First-principles data

| Formula | Case | Theory | Remark | Transition level above valence band of amorphous InGaZn4O7 (-1/-2) [eV] |
|---|---|---|---|---|
| Mg substituting for Hf near the a-HfO<sub>2</sub>/a-InGaZn<sub>4</sub>O<sub>7</sub> interface | 0.7 Å from interface 1 in a-HfO<sub>2</sub>, coordinated by 5 O | TASK | one site in one model; a metastable level in HSE06; not converged with the cell's size; the same calculation in HSE06 missed its lab check | 0.62 |